4H-silicon carbide, fluorine-magnesium pair (F_{i}–Mg_{Si}), quasi-cubic Si site, spin moment 2 μB in charge state +1 and 1 μB in charge state 0; r2SCAN (remark: the spin is unsure; such values missed their lab check); Franck–Condon shift d_FC in charge state +1, from the geometry of charge state 0 0.27 eV; Huang–Rhys S of the final charge state +1 after a vertical transition at the geometry of charge state 0 8.6; effective vibrational energy ħΩ of the charge +1 state along the +1/0 configuration coordinate 23 meV; Franck–Condon shift d_FC in charge state 0, from the geometry of charge state +1 0.30 eV; Huang–Rhys S of the final charge state 0 after a vertical transition at the geometry of charge state +1 7.9; effective vibrational energy ħΩ of the charge 0 state along the +1/0 configuration coordinate 29 meV
silicon, bismuth-bismuth pair (Bi_{Si}–Bi_{Si}), total magnetic moment 0 μB for q = +2 and 1 μB for q = +1; r2SCAN (remark: one charge is never the lowest (negative U); the pair isn't bound at some charges; depends on the cell's size; such values missed their lab check); Franck–Condon shift d_FC in charge state +2, from the geometry of charge state +1 0.01 eV; Huang–Rhys S of the final charge state +2 after a vertical transition at the geometry of charge state +1 0.44; effective vibrational energy ħΩ of the charge +2 state along the +2/+1 configuration coordinate 26 meV; Franck–Condon shift d_FC in charge state +1, from the geometry of charge state +2 0.01 eV; Huang–Rhys S of the final charge state +1 after a vertical transition at the geometry of charge state +2 0.43; effective vibrational energy ħΩ of the charge +1 state along the +2/+1 configuration coordinate 25 meV